When GaTa2C MAX phase is calculated with PBEsol, the E_f is -0.59 eV/atom.
We ran r2SCAN on TiScN2 (C2/m) (ISPIN = 1) and found that its E_f is -2.05 eV/atom.
When W8ZnMg15O40 (Cm) is calculated with r²SCANh, the E_f is -2.60 eV/atom.
We ran r2SCAN on In3La (Pm-3m) (ISPIN = 1) and found that its E_f is -0.59 eV/atom. Measurements on In3La (AuCu3 type, Pm-3m) find a formation enthalpy of -49.94 kcal/mol (298 K, DTA).
When HgPb2O2I2 (C2/m) is calculated with optB86b-vdW, the E_f is -0.83 eV/atom.
We ran HSE06 on Ba5Ga6O14 (Cmc21) and found that its E_f is -2.36 eV/atom.
When YMoN3 (C2/c) is calculated with r²SCAN+rVV10, the E_f is -1.16 eV/atom.
When MnSc6Sb2 (P-62m) is calculated with r2SCAN, the E_f is -0.65 eV/atom.
We ran r²SCANh on TaSn14AlCa16O48 (P-1) (ISPIN = 1) and found that its E_f is -2.60 eV/atom.
We ran r²SCAN+rVV10 on LiAgV2O4F4 (P2/c) and found that its E_f is -2.59 eV/atom.
When Bi4Ir6O19 (I23) is calculated with r2SCAN, the E_f is -0.96 eV/atom.
We ran r2SCAN on thortveitite-type Sc2Si2O7 (ISPIN = 1) and found that its E_f is -3.44 eV/atom.
We ran r²SCAN+rVV10 on LaMnC (P4/nmm) and found that its E_f is -0.19 eV/atom.
When NbRuO4 (C2/m) is calculated with r2SCAN, the E_f is -2.05 eV/atom.
When Cd9Pd4Y11 (Cmmm) is calculated with r2SCAN, the E_f is -0.59 eV/atom.
When CuNbO3 (R3c) is calculated with HSEsol, the E_f is -2.05 eV/atom.
When B4C (Cm) is calculated with r²SCAN+rVV10, the E_f is -0.13 eV/atom. In experiments on B4C (rhombohedral, R-3m), the formation enthalpy is -72 kJ/mol (298 K).
We ran r2SCAN on IrSnSe (P21/c) and found that its E_f is -0.46 eV/atom.
When ordered Mg1.875Zn0.125C (F-43m) is calculated with r²SCANh, the E_f is 0.18 eV/atom.
We ran HSEsol on chalcopyrite ZnSiP2 (I-42d) (ISPIN = 1) and found that its E_f is -0.39 eV/atom. In experiments on ZnSiP2 (I-42d), the formation enthalpy is -123.9 kJ/mol.
We ran r2SCAN on La4As3 (I-43d) and found that its E_f is -1.53 eV/atom.
We ran r2SCAN on Ga5Mn2Ti (I4/mmm) and found that its E_f is -0.30 eV/atom.
We ran r²SCAN+rVV10 on Zn2HgSe2S (Cmc21) and found that its E_f is -0.64 eV/atom.
We ran r2SCAN on Sn7Pd5 (C2) and found that its E_f is -0.38 eV/atom.